Simulation summary

At the B2GP-PLYP-D3(BJ)//ωB97X-D3(BJ) level, gaseous MgCp(NCO) (name: (cyclopentadienyl)(isocyanato)magnesium) (remark: not checked against measurements) shows a vertical ionization energy of 9.37 eV, an adiabatic ionization energy of 8.92 eV, an adiabatic electron affinity of 0.39 eV and a vertical electron detachment energy of the anion of 1.26 eV.
According to DFT-r2SCAN, vacancy-mediated Co diffusion in B2Zr in P6/mmm (on the Zr sublattice, in a pair with one Zr vacancy) has a Bader charge on Co at the saddle point of 0.33 e, a μ(Co) at the transition state of 1.84 μ_B, a saddle-point relaxation volume of -2.4 Å3, a d_min(Co-B) at the TS of 2.24 Å and a d_min(Co-Zr) at the TS of 2.61 Å.
At the r2SCAN+rVV10 level, the reaction WOCl4 → WOCl3* + Cl* at a full inhibitor layer of butanethiol (bound by BuSH → C4H9* + S* + ½ H2; 2.7 per nm²) on bare W(110) surface (1.48 nm² supercell) (remark: not checked against measurements; an unconfirmed saddle; the adsorbed precursor is ionized, so this holds only at about one per cell; the inhibitors move aside, over an unknown barrier; the top may be a constrained point on the way into the layer) shows a reaction barrier from the adsorbed state of 0.76 eV.
At the optB88-vdW//rev-vdW-DF2 level, the dissociation of Ta(N(CH3)2)(NH2)* into Ta(NH2)* and N(CH3)2* on N-terminated ε-TaN(10-11) (remark: the same calculation in rev-vdW-DF2 missed its lab check) shows a forward activation barrier from the adsorbed reactant of 1.13 eV.
According to r2SCAN+rVV10, polar orthorhombic ZrO2 (space group 29) with cation-site Sc at 12.5% and compensating O vacancies on 3.12% of the O sublattice (mechanically free, single Zr28Sc4O62 SQS, monodomain, long axis as 1, polarization as 3, sign of P taken from the fluorite reference) (remark: not checked against measurements; the polar phase is strongly distorted) has a stiffness coefficient C44 of 60 GPa, a stiffness coefficient C55 of 56 GPa and a stiffness coefficient C66 of 82 GPa.
According to r2SCAN on r2SCAN+rVV10 geometries, one Ar atom in Si40O70 model of amorphous SiOₓ with x = 1.75 (one amorphous cell, at its Si7O6 ring bottleneck, nearest atom 2.44 Å from the center in the gas-free matrix, minimum penetrant–matrix distance Ar–O 2.71 Å) (remark: not checked against measurements; the glass is a bond-switching model) has a permeation barrier (highest point on the lowest-barrier path through the glass, relative to the free gas) of 0.86 eV and a diffusion energy barrier ΔE_diff (top of the easiest pathway through the glass, with the lowest-energy site as zero) of 0.93 eV.
At the r2SCAN on r2SCAN+rVV10 geometries level, a Hf atom (bonded to 4 O, and to 2 O of the surface) of intact adsorbed Hf(OMe)4 on α-cristobalite SiO2(101) with 4.9 Q³ silanols/nm² (adsorbed at a surface density of 0.61 × 10¹⁴ per cm²) shows a ground-state partial charge on Hf from Bader analysis of 2.61 e, a Bader charge of Hf with the core hole (hole charge included) of 2.76 e and an increase in the adsorbate's Bader electron population with the core hole (an overestimate of the charge transfer) of 0.14.
At the r2SCAN+rVV10 level, one HCl molecule in OSG network (SiCOH) of composition Si22C22O33H66 with as many CH3 groups as silicon atoms (single-cell bottleneck, center-to-nearest-atom distance 1.94 Å in the pristine glass, closest approach 1.60 Å between H and O, evaluated at the transition state) (remark: the glass is a bond-switching model; a lower path may be missing) shows a QTAIM charge of the molecule of -0.04 e, a molecular bond length d of 1.317 Å, a max. glass-atom displacement of 1.42 Å and an E_strain (glass) of 0.45 eV.